DFT results

We ran HSE06 on r2SCAN geometries on an O atom (bonded to 1 In and 3 Zn; 3.20 Å from the defect) at an O vacancy (charge 0; the missing O was bonded to 1 In and 2 Zn; nearest metals In at 1.2 Å, Zn at 2.3 Å, Zn at 2.4 Å, In at 3.0 Å and Zn at 3.1 Å) in amorphous In-Ga-Zn-O (In:Ga:Zn = 2:1:3) (remark: such values missed their lab check; a learned potential made the glass; includes a lasting rearrangement of the glass) and found that its quadrupole coupling C_Q of ¹⁷O is -1.53 MHz.

We ran PBE0-D3(BJ)//ωB97X-D3(BJ) on the gas-phase reaction Ru(C2H5)Cp(CO) + SiH(OSiH3)3 → RuH(Si(OSiH3)3)(C2H5)Cp(CO) (second reactant: a molecular model of a hydride; surface modeled: silica) (remark: not checked against measurements) and found that its activation enthalpy at 298 K (from separated reactants, singlet path) is 34.6 kJ/mol.

When the 5-cation-layer free-standing R3 HfO₂(111) slab (indexed on a 5.1 × 5.1 × 5.1 Å cell, at -1.5% biaxial strain, bare, faces named by its polarization as cut) is calculated with r2SCAN+rVV10 (remark: not checked against measurements; the film left that phase as it relaxed, and what it became depends on the search), the excess stress per face along the cell's 7.03 Å edge (positive if tensile) is 6.39 N/m, the excess stress per face perpendicular to the cell's 7.03 Å edge (positive if tensile) is 6.76 N/m and the magnitude of the shear excess stress per face along the cell's 7.03 Å edge is 0.38 N/m.

When the gas-phase reaction Si(NMe2)2(OiPr)2 → Si(NMe2)(OiPr)2 + NMe2 is calculated with ωB97M-V//PBE0-D3(BJ) (remark: not checked against measurements), the bond dissociation enthalpy at 298 K is 438.7 kJ/mol, the Gibbs energy of reaction at 298 K and 1 bar is 376 kJ/mol, the Gibbs energy of reaction at 500 K and 1 bar is 332 kJ/mol and the Gibbs energy of reaction at 700 K and 1 bar is 288 kJ/mol.

When the coherent (111) twin boundary with cations at the boundary plane in ScN (scandium(III) nitride) (Fm3̄m) (periodic images 28 Å apart) is calculated with r²SCAN (remark: not checked against measurements), the calculated band gap without the fault is 0.330 eV.

We ran PBEsol ΔSCF on r2SCAN+rVV10 geometries on an O atom (in H3O4Ru; bonded to H and Ru, and to Si of the surface; O-Ru 2.25 Å, O-surface Si 1.70 Å) of reacted RuO4 (split into ORu (on C and Si) and 3 × OH (with H from the slab, on Si)) on H/4H-SiC(0001) (1 ML, atop Si) (adsorbed at an areal density of 1.02/nm²) (remark: not checked against measurements; other products may be lower) and found that its core-level O 1s binding-energy shift (relative to O bonded to Ru in gaseous RuO4) is -1.41 eV.

We ran HSE on N on O's site next to Ti on Ga's site in β-Ga2O3 (C2/m) (in its lowest form at each charge) (remark: the pair may not be bound; not checked against measurements) and found that its lowest principal value of the elastic dipole (positive if it expands the crystal) (charge +2, Fermi level at the valence band top) is -4.6 eV, its middle principal value of the elastic dipole (positive if it expands the crystal) (charge +2, Fermi level at the valence band top) is 7.5 eV and its highest principal value of the elastic dipole (positive if it expands the crystal) (charge +2, Fermi level at the valence band top) is 10.7 eV.

When a Ga atom (neighbours O at 1.82, 1.84 and 1.86 Å; nearest metal Ga at 3.00 Å; 1.66 Å from the defect) with the most spin in its sphere at an O vacancy (charge +1; the missing O was bonded to 1 In and 2 Ga; nearest metals Ga at 1.7 Å, In at 1.9 Å, Ga at 2.3 Å, Ga at 3.2 Å and Ga at 3.4 Å) in amorphous oxide of In and Ga in the atomic ratio 1:5 is calculated with HSE06 on r2SCAN geometries (remark: not checked against measurements; a learned potential made the glass; this method's Ga and In couplings were 30 to 70% too small in two measured radicals; the isotropic part lacks core polarization; this form is never the stable one in HSE06), the isotropic ⁶⁹Ga hyperfine coupling is 1438 MHz, the principal ⁶⁹Ga hyperfine value (smallest in size) is 1371 MHz, the principal ⁶⁹Ga hyperfine value (middle in size) is 1376 MHz and the principal ⁶⁹Ga hyperfine value (largest in size) is 1567 MHz.

When the Sn_Al defect 4.3 Å beneath the Al/Rh-terminated (110) surface of RhAl is calculated with RPBE on rescaled rev-vdW-DF2 geometries (remark: the same calculation in rev-vdW-DF2 missed its lab check on pure metals), the substitution energy (Sn taken from solid α-Sn, Al returned to solid Al) is 2.16 eV.

We ran HSE06 on r2SCAN geometries on interstitial He atom at a coherent twin interface on the (111) plane of ZnSe (zinc monoselenide) (F4̄3m) (rotational twin, charge state 0) (remark: not checked against measurements) and found that its segregation energy (on the lowest site in the fault, negative if bound) is -0.140 eV.

We ran r2SCAN+rVV10 on Y-doped tetragonal (P42/nmc) HfO₂ with Y on 6.25% of cation sites and compensating vacancies on 1.56% of O sites (on a (001) polar-phase template at +3% epitaxial strain, in its own energetically favored orientation, one Hf₃₀Y₂O₆₃ quasirandom configuration) (remark: not checked against measurements; the tetragonal cell is distorted, and is tetragonal only on average) and found that its calculated band gap (counting any defect levels) is 4.97 eV.

We ran r2SCAN + T-matrix and Boltzmann transport on a W substitutional on B in cubic boron monoarsenide (F4̄3m) (1E20 defects/cm3 of charge -1, W shifted off its lattice site (interstitial-like, adjacent vacancy), phonon scattering by carriers not included) (remark: this method missed its lab check on dopants that give free carriers; rough, as its electronic state depends on the k-points) and found that its lattice thermal conductivity at 200 K is 86.7 W/(m K), its lattice thermal conductivity at 400 K is 55.8 W/(m K) and its lattice thermal conductivity at 600 K is 45.2 W/(m K).

When the gas-phase protolysis Ni(acac)2 + HCl → Ni(acac)Cl + Hacac (Hacac: acetylacetone (enol), acac: acetylacetonate) is calculated with transition-state theory with Eckart tunneling on PBE0-D3(BJ)//ωB97X-D3(BJ) (ωB97X-V for some structures) (remark: the same calculation in ωB97M-V missed its lab check on rates; a ground state's spin is unsure; overstated, as the saddle lies below the reactants), the log10 of the rate constant in cm³ molecule⁻¹ s⁻¹ (100 °C, high-pressure limit) is -11.1, the log10 of the rate constant in cm³ molecule⁻¹ s⁻¹ (200 °C, high-pressure limit) is -11.5, the log10 of the rate constant in cm³ molecule⁻¹ s⁻¹ (300 °C, high-pressure limit) is -11.8 and the log10 of the rate constant in cm³ molecule⁻¹ s⁻¹ (400 °C, high-pressure limit) is -12.0.

We ran B3LYP-D4/C-PCM on intermediate 1 in the scission of the B-N bond of SiBN (cluster model B(OH)₂-NHSiH₃) by the OH⁻ anion in an aqueous medium (3 further explicit waters, etchant at 1 mol/L, associative path; at this point: adduct) and found that its B-N distance (bond to the leaving group) is 1.544 Å.

We ran rev-vdW-DF2 on CH₃C(CH₃)NCHCH* dissociation to CH₃CCH₃* + CHCHN* on NiSi₂(111)-Si (remark: this method missed its lab check) and found that its activation barrier from the adsorbed reactant is 0.67 eV.

We ran rev-vdW-DF2 on an adlayer of OH on Si-terminated HfSi(210) (axes b < c < a) (1.07 nm² cell) (remark: the surface itself rearranges; at best metastable in rev-vdW-DF2) and found that its work function (13.1 per nm²) is 3.92 eV, its mean Bader charge per adsorbate (13.1 per nm²) is -0.73 e, its work function (15.0 per nm²) is 3.89 eV and its mean Bader charge per adsorbate (15.0 per nm²) is -0.72 e.

We ran rev-vdW-DF2 on NO* on Rh(111) (A = 1.01 nm²) and found that its work function (12.9 per nm²) is 6.34 eV, its mean Bader charge per adsorbate (12.9 per nm²) is -0.36 e, its work function (15.9 per nm²) is 6.51 eV and its mean Bader charge per adsorbate (15.9 per nm²) is -0.36 e.

When the gas-phase reaction Hf(OiPr)4 → Hf(OiPr)3 + OiPr is calculated with a collision-limit estimate on ωB97M(2)//PBE0-D3(BJ) (remark: not checked against measurements), the log10 of an upper bound on the high-pressure rate constant in s⁻¹ (200 °C) is -34.5, the log10 of an upper bound on the high-pressure rate constant in s⁻¹ (300 °C) is -24.8 and the log10 of an upper bound on the high-pressure rate constant in s⁻¹ (400 °C) is -18.0.

We ran PBEsol ΔSCF on r2SCAN+rVV10 geometries on a surface Al atom (bonded to 3 O, and to Cl of the adsorbate; 0.6 Å above the adsorbate-free surface's top heavy atom) beside reacted HCl (split into Cl (on Al) and H (on O)) on clean (0001)-oriented α-Al₂O₃ surface (adsorbed at an areal density of 0.73/nm²) (remark: its lab check passed, but had no case like this; other products may be lower) and found that its core-level Al 2p3/2 binding-energy shift (relative to the substrate's own line) is 0.09 eV.

When dissociative electron capture by gaseous H₂S₂ to give SH⁻ and SH (parent molecule: disulfane) is calculated with CCSD(T)//ωB97X-D3(BJ) (remark: not checked against measurements), the thermochemical threshold energy at 0 K is 0.37 eV.

When an O atom (bonded to 1 In and 3 Zn; 3.61 Å from the defect) at interstitial H (charge -1; as a hydroxyl; nearest metals Zn at 2.2 Å, Zn at 2.7 Å, In at 2.7 Å, Zn at 2.7 Å and Zn at 2.8 Å) in amorphous In-Ga-Zn-O (In:Ga:Zn = 1:1:4) is calculated with r²SCAN (remark: such values missed their lab check; a learned potential made the glass; it may ionize in a larger cell; metals trap two of the electrons, and in HSE06 such forms are almost never as stable as charge +1), the quadrupole coupling C_Q of ¹⁷O is 3.26 MHz and the field-gradient asymmetry η is 0.47.

When the reaction O-H* + MoCl5 → O-MoCl4* + HCl at a full inhibitor layer of 3-hexyne (bound by hexyne + H* → C6H11*; 2.7 per nm²), less one molecule per cell, on OH-terminated amorphous TiO₂ (4.1 OH nm⁻²) (supercell area of 1.46 nm²) is calculated with rev-vdW-DF2//r2SCAN+rVV10 (remark: not checked against measurements; one patch of a glass that a learned potential made; the separated products may be too high), the reaction energy (from the separated reactants to the separated products) is -0.35 eV.

We ran r2SCAN+rVV10 on EtSH adsorbed on bare Si(100), with buckled dimers (p(2×2)) (coverage 0.85 per nm², reacted: split into C2H5S (on Si) and H (on Si), 1 S-H bond opened) (remark: this method missed its lab check; other products may be lower) and found that its reactive adsorption energy from the gas (negative if exothermic) is -2.79 eV.

When polar o-Hf₀.₅Zr₀.₅O₂ with 3.12% of the cations replaced by Ca and 1.56% of the O sites left vacant as compensation ((111) film, +2% biaxial strain, Zr₁₆Hf₁₅CaO₆₃ SQS cell, single domain, axis 1 = long axis, axis 3 ∥ P (fluorite reference)) is calculated with r2SCAN+rVV10 (remark: not checked against measurements), the elastic constant C44 is 78 GPa, the elastic constant C55 is 66 GPa and the elastic constant C66 is 101 GPa.

We ran ωB97M-V//ωB97X-D3(BJ) on gaseous TaCl3(OH) (name: trichloro(hydroxo)tantalum) (remark: spin-contaminated) and found that its change in the anion's energy on relaxing from the neutral's geometry is -0.69 eV.

We ran TASK on r2SCAN geometries on Si3Ge (P-4m2) with Ga on 6.25% of the Ge sites (7.5×10²⁰ cm⁻³) (ordered alloy, periodic array of neutral dopants, at the undoped r2SCAN lattice, no spin-orbit coupling) (remark: not checked against measurements) and found that its dopant scattering potential for holes (rms matrix element times cell volume, between states 0.57 Å⁻¹ apart and 0.32 eV from the band edge) is 79 eV Å³.

We ran vdW-DF2 on acetone adsorbed on bare TiN(100) (intact molecule, surface coverage 0.86 nm^-2) and found that its shortest bond from adsorbate O to surface Ti is 1.85 Å.

When the reaction Hf(NMe2)4 → C8H23HfN4* + H* (by C-H scission; Hf(NMe2)4 = tetrakis(dimethylamido)hafnium) at a full inhibitor layer of ethanol (bound by EtOH → C2H5O* + ½ H2; 5.9 per nm²) on bare molybdenum(110) (1.54 nm² supercell, gas pressure 10 Pa) is calculated with transition-state theory on rev-vdW-DF2//r2SCAN+rVV10 (remark: not checked against measurements; an unconfirmed saddle; assumes that the H is carried off; with estimated vibrations), the log10 of the net rate per site in s⁻¹, ignoring competing reactions (150 °C) is -19.7, the log10 of the net rate per site in s⁻¹, ignoring competing reactions (250 °C) is -17.1 and the log10 of the net rate per site in s⁻¹, ignoring competing reactions (350 °C) is -15.3.

We ran r²SCAN on ferroelectric HfO₂ (space group Pca2_1) with yttrium on 12.5% of the cation sites filling contiguous a-normal cation layers in succession and compensated by vacancies on 3.12% of the oxygen sites (mechanically free, Hf₂₈Y₄O₆₂ cell, lowest of the unconstrained pathways found for reversing the polarization of 32 formula units) (remark: not checked against measurements) and found that its switching barrier is 43.9 meV per formula unit.

We ran LAK on r2SCAN geometries on an O atom (bonded to 1 In and 3 Zn; 3.22 Å from the defect) at interstitial H (charge -1; as a hydroxyl; nearest metals Zn at 2.5 Å, Zn at 2.5 Å, In at 2.5 Å, Zn at 2.6 Å and Zn at 2.8 Å) in amorphous oxide of In and Zn in the atomic ratio 1:2 (remark: such values missed their lab check; a learned potential made the glass; metals trap two of the electrons, and in HSE06 such forms are almost never as stable as charge +1) and found that its quadrupole coupling C_Q of ¹⁷O is -1.60 MHz.

When a neutral Si atom interacting with a neutral In atom in vacuum (collision treated classically, repulsive wall only, lowest state found, as a function of relative translational energy) is calculated with scalar-relativistic CCSD(T) (remark: not checked against measurements), the momentum-transfer cross section (at 100 eV) is 3.82 Å², the momentum-transfer cross section (at 300 eV) is 2.34 Å², the momentum-transfer cross section (at 1000 eV) is 1.21 Å² and the momentum-transfer cross section (at 3000 eV) is 0.576 Å².

We ran r2SCAN ΔSCF on r2SCAN+rVV10 geometries on an F atom (bonded to Mo, and to Ga of the surface) of intact adsorbed MoF6 on pristine am-InGaZnO₄ surface (adsorbed at an areal density of 0.86/nm²) (remark: not checked against measurements; one small patch, and a learned potential made the glass; partly dissociated, with a bond stretched by over 18%; a bond of the surface opens) and found that its core-level F 1s binding-energy shift (relative to F bonded to Mo in gaseous MoF6) is -1.81 eV, its initial-state part of the F 1s shift (relative to F bonded to Mo in gaseous MoF6) is -1.04 eV and its final-state (screening) part of the F 1s shift (relative to F bonded to Mo in gaseous MoF6) is -0.77 eV.